Calculated properties

DFT (LDA) predicts that orthorhombic Ni2Ge has a D(E) averaged from about 0.4 eV below to about 0.4 eV above EF of 0.464 states/eV per atom.
DFT-PBEsol gives the neutral N vacancy (next to 3 Nb and 3 Ti) in trigonal Ti2NbMoN4 (P-3m1) (simulation box of 32 atoms) a D(E) averaged from about 0.4 eV below to about 0.4 eV above EF of 0.581 states/eV per atom.
r2SCAN+D3(BJ)-ATM predicts that triclinic HfZrTi4N6 (P-1) has a D(E) averaged from about 0.4 eV below to about 0.4 eV above EF of 0.377 states/eV per atom.
DFT (r2SCAN) predicts that a neutral Si vacancy (site 4 of 4) in GeSi4C (P3m1) (24-atom cell) (remark: doubtful) has a D(E) averaged from about 0.4 eV below to about 0.4 eV above EF of 0.201 states/eV per atom.
PW91 gives an In-on-Ag substitution (next to 12 Ag) in cubic LiAg7 (Fm-3m) (14.3% In doping) (remark: doubtful) a D(E) averaged from about 0.4 eV below to about 0.4 eV above EF of 0.246 states/eV per atom.
AM05 gives a neutral Ge vacancy in SiGe (C2/c) (32-atom cell) a D(E) averaged from about 0.4 eV below to about 0.4 eV above EF of 0.208 states/eV per atom.
DFT-PBEsol predicts that a Pd-on-Ir substitution in orthorhombic TaIrSi (Pnma) (site fraction 1/8) has a D(E) averaged from about 0.4 eV below to about 0.4 eV above EF of 0.336 states/eV per atom.
LAK predicts that the neutral Ta vacancy (site 1 of 2) in trigonal TaSi2C3 (P3m1) (simulation box of 48 atoms) has a D(E) averaged from about 0.4 eV below to about 0.4 eV above EF of 0.156 states/eV per atom.
When Fe (Im-3m) is measured, the ordered moment is 2.2 μB (bcc, for Fe, 0 K, neutron diffraction). DFT-PBE predicts that ferrite (Fe) has a D(E) averaged from about 0.4 eV below to about 0.4 eV above EF of 0.921 states/eV per atom, a near-EF spin polarization of 33.39 % and a highest spin moment of any atom of 2.205 μB.
DFT-PBEsol predicts that WMoGeSi3 (P4mm) has a D(E) averaged from about 0.4 eV below to about 0.4 eV above EF of 0.151 states/eV per atom.
DFT (r2SCAN) predicts that monoclinic Si5C3SnGe (Cm) has a D(E) averaged from about 0.4 eV below to about 0.4 eV above EF of 0.129 states/eV per atom.
DFT-PBEsol gives In substituting for Al (site 1 of 4) in Nb3Al5 (Pmmm) (1 in 20) a D(E) averaged from about 0.4 eV below to about 0.4 eV above EF of 0.527 states/eV per atom.
PBE+D3(BJ) predicts that a Bi-on-W substitution in trigonal WVS2Se2 (P3m1) (site fraction 1/4) has a D(E) averaged from about 0.4 eV below to about 0.4 eV above EF of 0.504 states/eV per atom, a near-EF spin polarization of -16.69 %, a total spin moment per cell of 2.546 μB and a highest spin moment of any atom of 0.620 μB.
AM05 gives a Pb-on-Ge substitution (next to 6 Ni and 2 Si) in monoclinic PdNi7Ge4Si4 (Pm) (12.5% Pb doping) a D(E) averaged from about 0.4 eV below to about 0.4 eV above EF of 0.324 states/eV per atom.
DFT-PBEsol gives Sn substituting for Al (site 2 of 5) in CuAl7 (P2/m) (1 in 28) a D(E) averaged from about 0.4 eV below to about 0.4 eV above EF of 0.397 states/eV per atom.
DFT (LDA) predicts that a Co-on-Ru substitution (site 3 of 5) in hexagonal MoRu4 (P-6m2) (4.17% Co doping) has a D(E) averaged from about 0.4 eV below to about 0.4 eV above EF of 0.940 states/eV per atom.
rSCAN predicts that ullmannite (NiSbS) has a D(E) averaged from about 0.4 eV below to about 0.4 eV above EF of 0.453 states/eV per atom.
SCAN gives a N-on-O substitution in cubic BaMoO3 (16.7% N doping) a D(E) averaged from about 0.4 eV below to about 0.4 eV above EF of 0.352 states/eV per atom.
DFT-PBE gives a Ga-on-Al substitution (site 2 of 2) in D022 ZrAl3 (site fraction 1/27) a D(E) averaged from about 0.4 eV below to about 0.4 eV above EF of 0.358 states/eV per atom.
r2SCAN+rVV10 predicts that monoclinic HfTi2N3 (P2/m) has a D(E) averaged from about 0.4 eV below to about 0.4 eV above EF of 0.389 states/eV per atom.
DFT-PBE predicts that monoclinic In3Ga3Te5Se (Pm) has a D(E) averaged from about 0.4 eV below to about 0.4 eV above EF of 0.425 states/eV per atom.
DFT-PBE gives the neutral Nb vacancy in tetragonal ordered TiTa0.5Nb0.5Ru2 (P4/mmm) (simulation box of 32 atoms) a D(E) averaged from about 0.4 eV below to about 0.4 eV above EF of 0.515 states/eV per atom.
DFT (r2SCAN) gives a Cd-on-Al substitution in tetragonal IrCuAl4 (I422) (site fraction 1/16) a D(E) averaged from about 0.4 eV below to about 0.4 eV above EF of 0.374 states/eV per atom.
WC gives a neutral Ti-on-Zr antisite defect in cubic ordered Zr0.75Ti0.25C (Pm-3m) (simulation box of 32 atoms) a D(E) averaged from about 0.4 eV below to about 0.4 eV above EF of 0.170 states/eV per atom.
LAK predicts that Ni4Si3Ge (Pm) has a D(E) averaged from about 0.4 eV below to about 0.4 eV above EF of 0.263 states/eV per atom.
PBE+D3(BJ) gives trigonal ordered SnSSe0.5Te0.5 (P3m1) (remark: doubtful) a D(E) averaged from about 0.4 eV below to about 0.4 eV above EF of 0.248 states/eV per atom.
WC predicts that PtNi3GeSi3 (Pm) has a D(E) averaged from about 0.4 eV below to about 0.4 eV above EF of 0.304 states/eV per atom.
optB88-vdW predicts that a Sb-on-S substitution (site 4 of 4) in hexagonal NbW2MoS8 (P-6m2) (12.5% Sb doping) (remark: doubtful) has a D(E) averaged from about 0.4 eV below to about 0.4 eV above EF of 0.126 states/eV per atom.
DFT (LDA) gives orthorhombic PtCu4 (Immm) a D(E) averaged from about 0.4 eV below to about 0.4 eV above EF of 0.365 states/eV per atom.
DFT-PBEsol gives a Hf-on-Zr substitution in AlB2-type ZrB2 (P6/mmm) (site fraction 1/8) a D(E) averaged from about 0.4 eV below to about 0.4 eV above EF of 0.096 states/eV per atom.
WC predicts that orthorhombic Ni2AlBi (Pmn2_1) has a D(E) averaged from about 0.4 eV below to about 0.4 eV above EF of 0.499 states/eV per atom.
DFT (r2SCAN) predicts that the neutral Hf vacancy in trigonal HfMoN2 (P3m1) (simulation box of 36 atoms) has a D(E) averaged from about 0.4 eV below to about 0.4 eV above EF of 0.470 states/eV per atom.